Computed values

[RPA+ on HSE06's orbitals] ordered zinc-blende Si0.5Ge0.5, diffusion of interstitial In, singly positive (remark: In r2SCAN the search met a form with two or more host atoms on other elements' sites, 1.3 eV under the path's top; HSE06's gap at that k-point is only 0.27 eV in one structure, and the RPA is unsure at small gaps; The program warned of excitonic_instability and gap_may_close): ΔEm for three-dimensional migration = 1.48 eV
[DFT-HSE06] SiC (space group F-43m), W migration by the interstitial mechanism, 3C, charge +1, unpaired electrons: 1: ΔEm for 3D migration = 1.63 eV
[DFT-r2SCAN] monoclinic hafnium oxide, diffusion of interstitial F, singly negative: energy barrier for migration within the (1 0 0) plane = 1.52 eV, 3D migration energy Em (upper bound) = 2.41 eV
[DFT-r2SCAN] corundum alumina, diffusion of interstitial Ag, doubly positive, unpaired electrons: 1 (remark: this method missed its lab check): ΔEm for three-dimensional migration = 2.06 eV
[DFT-HSE06] α-quartz silica, diffusion of interstitial F, singly negative (remark: this method missed its lab check): migration energy along the [0 0 1] direction = 0.26 eV
[RPA+ on r2SCAN's orbitals] zinc-blende boron arsenide, diffusion of interstitial In, singly positive (remark: In r2SCAN another form that isn't compact lies up to 0.4 eV below the one that the barrier counts from; r2SCAN's gap at that k-point is only 0.18 eV in one structure, and the RPA is unsure at small gaps; r2SCAN's own value at that k-point differs by 0.31 eV from that with the cell's usual sampling, so the defect's levels disperse or its state differs; this method missed its lab check): Em (at least along [1 0 0]) = 2.27 eV
[CCSD(T) embedded in RPA+] hexagonal boron nitride, diffusion of interstitial C, net charge 0, unpaired electrons: 2 (remark: this method missed its lab check): (0 0 1) in-plane migration barrier = 0.63 eV
[DFT-HSE06] LiTaO3 (space group R3c), C migration by the interstitial mechanism, rhombohedral, charge -2 (remark: The lowest form's or the saddle's largest moves, in the smaller cell and then in HSE06, add up to over 0.8 Å, so HSE06's value is less sure): ΔEm for 3D migration = 1.12 eV